monoclinic HfO2 (P21/c), C on O's site next to interstitial H, on the O site with 3 Hf neighbours at a mean 2.08 Å, net spin 0 μB at charge +1 and 1 μB at charge 0 by DD-r²SCAN (remark: it has rearranged away from the named sites; a lower electronic state was found; one charge is never the lowest (negative U); other motions may carry the capture; the carrier changes its orbital on the way; one vibration describes it poorly; the host also self-traps holes; from an extrapolated curve; such barriers missed their lab check, and real ones can be far lower) → ΔEb for h⁺ capture (Marcus), initial charge state 0 0.01 eV